Calculated properties

Q: What does r²SCAN+rVV10 give for BaSrAuAs (space group F-43m)?
A: The energy above hull is 44 meV/atom, the cohesive energy is 3.86 eV/atom, the density is 7.08 g/cm³ and the formation energy with spin-orbit coupling is -1.083 eV/atom.

Task: estimate the DFT-r2SCAN result for Sr4PdZn3 intermetallic (space group Pmm2, No. 25).
Answer: bulk modulus 28 GPa

Q: What does DFT-r2SCAN give for Zr6AgBi intermetallic (space group Fmmm, No. 69)?
A: The bulk modulus is 97 GPa.

Q: What does DFT-r2SCAN give for K4V(CN)6 (space group P21/c, No. 14)?
A: The magnetisation is 0.053 T.

Task: estimate the r²SCAN+rVV10 result for Hg2SnS2Br2 (space group P21/c, No. 14).
Answer: band centre from the valence band top (filled shells, S 3p) -2.85 eV, electrons per atom (filled shells, Br 4p) 5.5 and band centre from the valence band top (filled shells, Br 4p) -2.24 eV

Task: estimate the DFT-r2SCAN result for Mg2Pt intermetallic (space group I4/mcm, No. 140).
Answer: reflectance (450 nm) 55 %, reflectance (550 nm) 69 %, reflectance (633 nm) 69 % and reflectance (650 nm) 68 %

Q: What does DFT-r2SCAN give for Sc4BS3 (space group Cmmm) (remark: metallic, and in good metals electrons carry most of the heat)?
A: The electronic thermal conductivity by Wiedemann Franz at 300 K is 37 W/(m K), the bulk over shear modulus is 1.38, the longitudinal sound speed is 7.68 km/s, the transverse sound speed is 4.66 km/s, the mean sound speed is 5.15 km/s, the Debye temperature is 595 K and the minimum lattice thermal conductivity is 1.4 W/(m K).

Task: estimate the DFT-r2SCAN result for NiRh4Ga3 intermetallic (space group R-3m, No. 166).
Answer: colour CIELAB (L*) 78, colour CIELAB (a*) 0.00, colour CIELAB (b*) 0.00 and colour CIELAB (C*) 0.00

Task: estimate the DFT-HSE06 result for Gd5As2O10Cl (space group C2/m, No. 12).
Answer: calculated band gap 4.5 eV

Task: estimate the DFT-r2SCAN result for MgNi2In2 intermetallic (space group P-3m1, No. 164).
Answer: electrons per atom (filled shells, Ni 3d) 9.0, band centre from the Fermi level (filled shells, Ni 3d) -1.52 eV, electrons per atom (filled shells, In 5s) 1.2, band centre from the Fermi level (filled shells, In 5s) -5.97 eV, electrons per atom (filled shells, In 5p) 2.5 and band centre from the Fermi level (filled shells, In 5p) -3.09 eV

Q: What does DFT-r2SCAN give for PtAu6Zn10 intermetallic (space group P-31m, No. 162)?
A: The nearest neighbours (Pt–Zn) is 2.57 Å, the nearest neighbours (Au–Zn) is 2.62 Å and the nearest neighbours (Zn–Zn) is 2.65 Å.

Q: What does DFT-r2SCAN give for AgRhF6 (silver rhodium fluoride) (space group P-1, No. 2)?
A: The electrons per atom (filled shells, Ag 4d) is 9.4, the band centre from the valence band top (filled shells, Ag 4d) is -2.33 eV, the electrons per atom (filled shells, Rh 4d) is 6.6, the band centre from the valence band top (filled shells, Rh 4d) is -3.71 eV, the electrons per atom (filled shells, F 2p) is 5.5 and the band centre from the valence band top (filled shells, F 2p) is -3.97 eV.